First-principles data

Calculations on the reaction CH3CH(CH3)OH* → CH3CH(CH2)OH* + H* on Ir(111) precovered with 1.9 (Cp) per nm² (1.61 nm² cell) with RPBE//rev-vdW-DF2 (remark: the layer has a lower arrangement that the search missed; it binds differently on the clean surface; the clean surface's cell may differ in width) yield an energy of the transition state less that on the clean surface, both relative to the gas of 0.58 eV. With optB88-vdW//rev-vdW-DF2, we obtain for the conversion of surface-bound N<sub>2</sub>O to surface-bound N<sub>2</sub> and one O adatom on Ru(0001) with acac preadsorbed at an areal density of 2.5 nm⁻² (1.59 nm² cell, acac: acetylacetonate) (remark: the same calculation in rev-vdW-DF2 missed its lab check on clean surfaces' barriers; the clean surface's value is doubtful; the clean surface's cell may differ in width) an energy of the transition state less that on the clean surface, both relative to the gas of -0.16 eV. Calculations on the reaction Co(tmeda)Cl2* → Co(tmeda)Cl* + Cl* on Co/Si-terminated CoSi(100) precovered with 14.1 Si per nm² (1.56 nm² cell, tmeda: tetramethylethylenediamine) with RPBE//rev-vdW-DF2 (remark: the surface itself rearranges; the clean surface was searched harder than the layer; it binds differently on the clean surface; the top lies below the separated reactants or products) yield an energy of the transition state less that on the clean surface, both relative to the gas of 0.87 eV. With optB88-vdW//rev-vdW-DF2, we obtain for the conversion of surface-bound CH<sub>3</sub>OH to surface-bound CH<sub>2</sub>OH and one H adatom on Mo(321) with acac preadsorbed at an areal density of 1.8 nm⁻² (1.67 nm² cell, acac: acetylacetonate) (remark: the same calculation in rev-vdW-DF2 missed its lab check on clean surfaces' barriers; the layer has a lower arrangement that the search missed; the clean surface's cell may differ in width) an energy of the transition state less that on the clean surface, both relative to the gas of -0.03 eV. With rev-vdW-DF2, we obtain for the surface reaction SiHCl<sub>3</sub>(a) → SiHCl<sub>2</sub>(a) + Cl(a) on the Si termination of CoSi<sub>2</sub>(111) in the presence of 16.1 preadsorbed Si atoms per nm² (slab cell with a surface area of 1.12 nm²) (remark: this method missed its lab check on clean surfaces' barriers; it binds differently on the clean surface) an energy of the transition state less that on the clean surface, both relative to the gas of -0.38 eV. Calculations on HCOOH* dissociating to HCO* + OH* on Rh(111) carrying 1.9 preadsorbed (Cp) per square nanometre (slab cell with a surface area of 1.57 nm²) with RPBE//rev-vdW-DF2 (remark: the clean surface's cell may differ in width) yield an energy of the transition state less that on the clean surface, both relative to the gas of 0.15 eV.